[r²SCAN] KMn5S8 (space group P-1): net moment = 0.00 μB per atom
[r2SCAN+U] CrZrO4 (space group P2/c, No. 13): net moment = 0.00 μB per atom
[r2SCAN+U] Fe9(PO4)8 (space group P-1, No. 2): net moment = 0.12 μB per atom
[r2SCAN+U] NiPtF6 (space group Fm-3m): net moment = 0.00 μB per atom [expt.: NiPtF6 (LiSbF6 type, R-3): saturation moment per atom 0.136 μB (4.2 K, magnetization vs 1/H)]
[r2SCAN+U] Tl3Pu2Br8 (space group C2/m, No. 12): net moment = 0.85 μB per atom
[r²SCAN] RbKHgF6 (space group P3m1): net moment = 0.00 μB per atom
[r2SCAN+U] Ag3NiPd3O8 (space group C2/m, No. 12): net moment = 0.12 μB per atom
[r2SCAN+U] ordered Na2.5Li0.5MnCO7P (space group Pm, No. 6): net moment = 0.00 μB per atom
[r²SCAN] CsRuP2O7 (space group C2, No. 5): net moment = 0.09 μB per atom
[r²SCAN] MnPt6Ga (space group P4/mmm, No. 123): net moment = 0.60 μB per atom
[r2SCAN+rVV10] CuC4N2H4Cl2 (space group C2/m, No. 12): net moment = 0.00 μB per atom
[r²SCAN] Al2AmS4 (space group Cccm, No. 66): net moment = 1.00 μB per atom
[r²SCAN] Cr2Ir3Zn (space group P4/mmm, No. 123): net moment = 0.00 μB per atom
[r²SCAN] GdRu2SiP (space group I4mm, No. 107): net moment = 0.00 μB per atom
[r²SCAN] La5Sc4Au4 (space group I4/m): net moment = 0.00 μB per atom
[r2SCAN+U] Cs2Ni3VF12 (space group R-3m, No. 166): net moment = 0.17 μB per atom
[r²SCAN] AgMnS2 (space group Cm, No. 8): net moment = 0.00 μB per atom
[r²SCAN] Li2EuSiS4 (space group I-42m, No. 121): net moment = 0.88 μB per atom
[r2SCAN+U] Li3V5O10 (space group P-1): net moment = 0.00 μB per atom
[r²SCAN] MgMn3Ru3P4 (space group P-6m2): net moment = 0.00 μB per atom
[r2SCAN+rVV10] BaN (space group C2/m, No. 12): net moment = 0.15 μB per atom
[r2SCAN+U] BaLaCoO4 (space group P2_12_12_1, No. 19): net moment = 0.00 μB per atom
[r2SCAN+rVV10] C15H15CuNO5 (space group P2_1, No. 4): net moment = 0.03 μB per atom
[r2SCAN+U] CsCo2P6O18 (space group C2/m): net moment = 0.00 μB per atom
[r2SCAN+rVV10] Nb2VTe4Se2 (space group P3m1, No. 156): net moment = 0.31 μB per atom
[r2SCAN+U] TlCoTc2O8 (space group C2/m, No. 12): net moment = 0.17 μB per atom
[r2SCAN+rVV10] Na2MnHfTe4 (space group P2/m): net moment = 0.00 μB per atom
[r²SCAN] NiPt6Al2 (space group Fmmm, No. 69): net moment = 0.00 μB per atom
[r²SCAN] Sc8PtCu2 (space group C2/m, No. 12): net moment = 0.00 μB per atom
[r²SCAN] Hf5Fe4Ru (space group P4/mmm, No. 123): net moment = 0.00 μB per atom
[r2SCAN+U+rVV10] CsCuMn2I8 (space group P-3, No. 147): net moment = 0.67 μB per atom
[r²SCAN] Hf5TiIn6 (space group Immm, No. 71): net moment = 0.00 μB per atom